DFT results

Calculations on ordered Ba0.5Ca0.5As(11-20) in P-6m2 (14.2 Å film) with r²SCAN+rVV10 (remark: doubtful: it includes the strain energy of another functional's geometry) yield a specific surface energy of 0.9 J/m^2.
With r²SCAN+SOC, we obtain for the (110) surface of Ir3PtAl4 in P4/mmm (6.2 Å film) (remark: doubtful: it includes the strain energy of another functional's geometry) a specific surface energy of 2.2 J/m^2.
With r2SCAN meta-GGA, we obtain for U2Ni2In(100) in P4/mbm (3.7 Å film) (remark: doubtful) a specific surface energy of 1.5 J/m^2.
Calculations on the (100) surface of TiSnSb in Fddd (8.2 Å film) with DFT (PBEsol) yield a specific surface energy of 1.3 J/m^2.
With DFT (PBEsol), we obtain for YSc2InN4(110) in Imma (6.9 Å film) a specific surface energy of 1.1 J/m^2.
Calculations on Ga5PAs3Sb(010) in Cm (6.0 Å film) with HSE06 hybrid DFT yield a specific surface energy of 0.7 J/m^2.
With HSE06 hybrid DFT, we obtain for MgZrRuRh(110) in F-43m (6.7 Å film) (remark: doubtful: it includes the strain energy of another functional's geometry) a specific surface energy of 2.1 J/m^2.
With HSE06 hybrid DFT, we obtain for TiBi4(001) in C2/c (9.0 Å film) (remark: doubtful: it includes the strain energy of another functional's geometry) a specific surface energy of 0.5 J/m^2.